First-principles data

| Compound | System | Theory | Remark | Harmonic wavenumber (intensity-weighted mean) [cm-1] |
|---|---|---|---|---|
| (101) surface of α-cristobalite SiO2 with 4.9 Q³ silanols/nm² | band of the bend of CH bonded to two C and Ru (the 5th highest in wavenumber of 6 such; 2 modes per cell) at the reacting site before the step O-Ru(C5H5)(CO)2* + H2O → O-Ru(OH)(CO)2* + CpH (earlier: RuCpEt(CO)2 binds at O-H and loses Et as C2H6), 1.6 nm² cell | GGA-PBEsol | such values missed their lab check in r2SCAN+rVV10 | 920 |